Crystal, Space group, Method, Remark, Enthalpy of formation [eV per atom], measured
LiBrF6, R-3m, AM05, -, -1.4, -
InSb₄Te₇, #164, OFR2, doubtful: it includes the strain energy of another functional's geometry, -0.2, -
MgGa2SSe3, P1, PBEsol, -, -0.8, -
TeSe, #216, r2SCAN-L, -, 0.5, -
ZnHg2SSe2, Cmc21, mBEEF, -, -0.4, -
MnPd₄In₅, #123, LDA, doubtful: it includes the strain energy of another functional's geometry, -0.4, -
CsRb₂MnO₄, #121, LAK, doubtful: it includes the strain energy of another functional's geometry, -1.9, -
Co₃Al₂, #123, r²SCAN, -, -0.4, -
ordered InP₀.₂₅As₀.₅Sb₀.₂₅, #115, PBEsol, -, -0.1, -
MnCo, #221, WC, doubtful: it includes the strain energy of another functional's geometry, 0.0, -
Sc₄PdCo₃, #166, PBEsol, -, -0.5, -
Bi₁₂HfO₂₀, #197, PBEsol, -, -1.4, -
ordered SnS₁.₅Se₀.₅, #2, PET-OMat-S+D3(BJ) (machine-learned potential), -, -0.5, -
TaCu₂, #71, BEEF-vdW, -, 0.2, -
Pb₃MgS₄, #25, MS0, doubtful: it includes the strain energy of another functional's geometry, -0.7, -
Ba2NiF6, I4/mmm, HSE06, doubtful: it includes the strain energy of another functional's geometry, -3.5, -
Cr₃Mn, #63, PET-OMat-S (machine-learned potential), -, 0.0, -
Gd₆TaO₁₂, #148, PBEsol, -, -3.4, -
MgZrN2, P3m1, PBEsol, -, -1.4, -
Ni5Ge, C2/m, vdW-DF2, doubtful: it includes the strain energy of another functional's geometry, 0.1, -
In₅BP₆, #12, PBEsol, -, 0.1, -
C₈H₆S₂, #14, TM, doubtful: it includes the strain energy of another functional's geometry, 0.0, -
BaTiPb₂O₆, #99, WC, doubtful: it includes the strain energy of another functional's geometry, -2.0, -
Sr₂Pt₃AuSn₄, #115, r2SCAN+rVV10, doubtful: it includes the strain energy of another functional's geometry, -0.8, -
YMnRh₂, #47, PET-OMat-S (machine-learned potential), -, -0.5, -
Ti₅Co₄Al, #123, rMS-RPBEl, doubtful: it includes the strain energy of another functional's geometry, -0.4, -
AuCuIn₂Se₂Te₂, #5, PET-OMAD-S+D3(BJ) (machine-learned potential), -, -0.1, -
BaNbAs₂, #166, HSE06, doubtful: it includes the strain energy of another functional's geometry, -0.8, -
ordered In₀.₄Al₀.₆P₀.₈Sb₀.₂, #44, optB88-vdW, -, -0.4, -
SrHfSb₂O₈, #164, PBEsol, -, -2.1, -
WO3, R-3c, LAK, doubtful: it includes the strain energy of another functional's geometry, -2.3, "WO3 (P21/c): formation enthalpy = -195.7 kcal/mol, or -2.122 eV/atom (298 K)"
Ag4CuIn5, P3m1, optB88-vdW, doubtful: it includes the strain energy of another functional's geometry, 0.1, -